| formula | space group | case | theory | remark | formation energy [eV] |
|---|---|---|---|---|---|
| SeSnTeZn | - | neutral tin on the zinc site in a sheet, supercell size: 36 atoms, reference: pure elements | PBEsol | - | 0.82 |
| CaLa2Zn3 | No. 123 | neutral zinc vacancy defect (next to 8 La), supercell size: 24 atoms, reference: pure elements | HSE06 | doubtful: it includes the strain energy of another functional's geometry | 1.10 |
| Al6As3GaP4 | No. 44 | neutral gallium on the phosphorus site (site 2 of 2), supercell size: 28 atoms, reference: pure elements | PET-OMat-S (machine-learned potential) | - | 3.29 |
| Ca3Pt4Y | No. 139 | neutral calcium on the yttrium site, supercell size: 32 atoms, reference: pure elements | r2SCAN | doubtful | 0.90 |
| GaAl3As4 | I-42m | neutral As vacancy, 32-atom cell, from the pure elements | r2SCAN | - | 4.32 |
| AuCoLa6Rh2 | No. 146 | neutral lanthanum vacancy defect (site 1 of 2), supercell size: 30 atoms, reference: pure elements | HSE06 | doubtful: it includes the strain energy of another functional's geometry | 0.95 |
| CaHfV2O8 | I-4m2 | neutral O vacancy (site 1 of 2), 36-atom cell, from the pure elements | optB88-vdW | doubtful: it includes the strain energy of another functional's geometry | 6.03 |
| Ca7In3O2 | Cmmm | neutral In vacancy (next to 10 Ca and 2 In), 24-atom cell, from the pure elements | MACE-MPA-0 (machine-learned potential) | - | 1.96 |
| CaCu2Ge2Sc | No. 164 | neutral copper on the scandium site, supercell size: 24 atoms, reference: pure elements | WC | doubtful: it includes the strain energy of another functional's geometry | 2.81 |
| CGe2Si | No. 6 | neutral silicon vacancy defect (next to 2 Ge and 2 Si), supercell size: 24 atoms, reference: pure elements | r2SCAN-L | doubtful: it includes the strain energy of another functional's geometry | 1.26 |
| K5PdO2Br | P4/mmm | neutral Pd-on-Br antisite, 36-atom cell, from the pure elements | LDA | doubtful: it includes the strain energy of another functional's geometry | 5.28 |
| CoPSe | No. 198 | neutral selenium vacancy defect, supercell size: 48 atoms, reference: pure elements | r2SCAN+rVV10 | - | 3.84 |
| GeO8Ti2Zr | No. 35 | neutral titanium vacancy defect (site 1 of 2), supercell size: 48 atoms, reference: pure elements | PBEsol | - | 14.89 |
| HfMoN | No. 156 | neutral hafnium vacancy defect, supercell size: 27 atoms, reference: pure elements | PBEsol | - | 3.87 |
| Bi2OSr4 | No. 11 | neutral strontium vacancy defect (site 3 of 3), supercell size: 28 atoms, reference: pure elements | vdW-DF-C09 | doubtful: it includes the strain energy of another functional's geometry | 3.70 |
| MoO6Sr3 | No. 148 | neutral interstitial strontium, supercell size: 40 atoms, reference: pure elements | revTPSS | doubtful: it includes the strain energy of another functional's geometry | 0.52 |
| GdSiO | C2/m | neutral O interstitial, 24-atom cell, from the pure elements | SevenNet-0 (machine-learned potential) | - | -3.61 |
| Ag5Pd2 | No. 12 | neutral palladium on the silver site (site 1 of 3), 28-atom supercell, Ag-rich conditions | PBEsol | - | 0.12 |
| La6Se8Y | No. 139 | neutral lanthanum vacancy defect, supercell size: 30 atoms, reference: pure elements | r2SCAN | - | 2.22 |
| HgIn2S4 | No. 141 | neutral indium vacancy defect, supercell size: 28 atoms, reference: pure elements | r2SCAN+D3(BJ)-ATM | - | 6.11 |
| CuSc2Y | No. 63 | neutral scandium vacancy defect, supercell size: 32 atoms, reference: pure elements | r2SCAN | - | 2.01 |
| Ge7SSe2Te4 | Cm | neutral Se vacancy (6-fold site), 42-atom cell, from the pure elements | PBEsol | - | 2.46 |
| Bi5PtSr8 | No. 82 | neutral bismuth on the strontium site (3-fold site), supercell size: 28 atoms, reference: pure elements | r2SCAN | - | 1.78 |
| Ag11CuSbSn3 | No. 25 | neutral silver vacancy defect (site 6 of 6), supercell size: 32 atoms, reference: pure elements | SevenNet-l3i5 (machine-learned potential) | - | 0.35 |
| Al5CdGa5O16 | No. 8 | neutral gallium vacancy defect (site 1 of 4), supercell size: 27 atoms, reference: pure elements | r2SCAN+D4 | - | 9.36 |
| Al4La | No. 139 | neutral aluminum vacancy defect (4-fold site), 25-atom supercell, La-rich conditions | r2SCAN+rVV10 | - | 0.13 |
| In3N7Sc2Y2 | No. 160 | neutral scandium on the yttrium site (site 1 of 2), supercell size: 42 atoms, reference: pure elements | WC | doubtful: it includes the strain energy of another functional's geometry | -0.34 |
| Mg3Zr | No. 194 | neutral magnesium vacancy defect, 24-atom supercell, Zr-rich conditions | PBEsol | - | 2.05 |
| AlGa2In3N6 | No. 3 | neutral nitrogen vacancy defect (next to 1 Al, 1 Ga and 2 In), supercell size: 24 atoms, reference: pure elements | optPBE-vdW | doubtful: it includes the strain energy of another functional's geometry | 2.60 |
| InS6Ti3 | No. 164 | neutral sulfur vacancy defect (site 2 of 3), supercell size: 30 atoms, reference: pure elements | HSE06 | doubtful: it includes the strain energy of another functional's geometry | 2.43 |
| As2Ga6PSb3 | No. 156 | neutral antimony on the phosphorus site, supercell size: 48 atoms, reference: pure elements | AM05 | doubtful: it includes the strain energy of another functional's geometry | 0.34 |
| SrAl2As2 | R-3m | neutral Sr vacancy, 35-atom cell, from the pure elements | r2SCAN | - | 3.24 |